When Fe2ZnAl3 (P4/mmm) is calculated with r2SCAN, the mean interband ε″ (800–2500 nm) is 37.
We ran r2SCAN on Ni4Rh4Ga (I4/mmm) and found that its mean interband ε″ (800–2500 nm) is 76.
We ran r2SCAN on tetragonal Zn₃PdCa₂Ge₄ (P-4m2) and found that its mean interband ε″ (800–2500 nm) is 30.
We ran r2SCAN on Hf2Rh3 (C2/m) and found that its mean interband ε″ (800–2500 nm) is 39.
We ran r2SCAN on monoclinic Pt₂PdSr₂ (C2/c) and found that its mean interband ε″ (800–2500 nm) is 22.
When tetragonal Mn₂ThSi₂ (I4/mmm) is calculated with r2SCAN, the mean interband ε″ (800–2500 nm) is 29.
When Ti8Zn2C3N3 (P-3m1) is calculated with r2SCAN, the mean interband ε″ (800–2500 nm) is 36.
We ran r2SCAN on tetragonal PtMnTi₂C (P4/mmm) and found that its mean interband ε″ (800–2500 nm) is 33.
When tetragonal PdRh₂Ti (P4/mmm) is calculated with r2SCAN, the mean interband ε″ (800–2500 nm) is 37.
We ran r2SCAN on orthorhombic Sn₂AuMg₆ (Immm) and found that its mean interband ε″ (800–2500 nm) is 21.
We ran r2SCAN on rhombohedral Ir₂NiSc₄ (R-3m) and found that its mean interband ε″ (800–2500 nm) is 25.
We ran r2SCAN on Zr5ZnSn3 (P63/mcm) and found that its mean interband ε″ (800–2500 nm) is 25.
When tetragonal GaTa₂Sb₃ (P-4m2) is calculated with r2SCAN, the mean interband ε″ (800–2500 nm) is 16.
When tetragonal Au₄Pt₂Sr (I4/mmm) is calculated with r2SCAN, the mean interband ε″ (800–2500 nm) is 35.
When tetragonal Pd₂La₄O (I4/mmm) is calculated with r2SCAN, the mean interband ε″ (800–2500 nm) is 24.
We ran r2SCAN on monoclinic Ni₅Ti₃P₄ (Pm) and found that its mean interband ε″ (800–2500 nm) is 36.
When tetragonal Ru₅V₄Ti (P4/mmm) is calculated with r2SCAN, the mean interband ε″ (800–2500 nm) is 39.
When TiZn7 (R-3m) is calculated with r2SCAN, the mean interband ε″ (800–2500 nm) is 36.
We ran r2SCAN on Zr3C2 (C2/m) and found that its mean interband ε″ (800–2500 nm) is 20.
When monoclinic NiNb₂Si₂ (C2/m) is calculated with r2SCAN, the mean interband ε″ (800–2500 nm) is 39.
When tetragonal GaInCu₂Pd₂Ti₂ (P-4m2) is calculated with r2SCAN, the mean interband ε″ (800–2500 nm) is 31.
When hexagonal Ga₃Rh₂NiZr₃ (P-62m) is calculated with r2SCAN, the mean interband ε″ (800–2500 nm) is 27.
We ran r2SCAN on tetragonal Ru₄TaHf₅ (P4/mmm) and found that its mean interband ε″ (800–2500 nm) is 31.
When orthorhombic GaIr₅Hf₂ (Pbam) is calculated with r2SCAN, the mean interband ε″ (800–2500 nm) is 34.
We ran r2SCAN on orthorhombic Al₂AuY (Cmcm) and found that its mean interband ε″ (800–2500 nm) is 23.
When tetragonal Pt₅Ta₃ (P4/mmm) is calculated with r2SCAN, the mean interband ε″ (800–2500 nm) is 22.
When tetragonal Cu₄Y₃As₄O₂ (I4/mmm) is calculated with r2SCAN, the mean interband ε″ (800–2500 nm) is 15.
When orthorhombic Sn₃CuLa₂ (Fmmm) is calculated with r2SCAN, the mean interband ε″ (800–2500 nm) is 25.
We ran r2SCAN on hexagonal Al₃Sc (P6₃/mmc) and found that its mean interband ε″ (800–2500 nm) is 36.
We ran r2SCAN on Ag2Au8Zn3 (Cmmm) and found that its mean interband ε″ (800–2500 nm) is 40.
We ran r²SCAN+rVV10 on orthorhombic Ag₄Te₂SeS₅ (Amm2) and found that its mean interband ε″ (800–2500 nm) is 5.4.
When Ti10Ge3Si3 (P-62m) is calculated with r2SCAN, the mean interband ε″ (800–2500 nm) is 33.